crystal, case, theory, remark, Bader charge of In (ground state) [e], "Bader charge of In (with the core hole, counting its charge) [e]"
bare (110) face of In0.5Ga0.5As, "surface In atom (bonded to 3 As, and to N of the adsorbate; 0.4 Å below the adsorbate-free surface's top heavy atom) beside intact adsorbed SiMe3(NMe2), at a coverage of 0.69/nm²", r2SCAN on r2SCAN+rVV10 geometries, the alloy is an ordered stand-in, 0.88, 0.98